NiAuCu<sub>2</sub> (space group R3m, no. 160) by DFT-r2SCAN => formation enthalpy 0.14 eV per atom
CuPtAg<sub>4</sub> (space group C2/m, no. 12) by HISS => electronic DOS in a window of about ±0.2 eV centered on the Fermi energy 0.248 states/eV per atom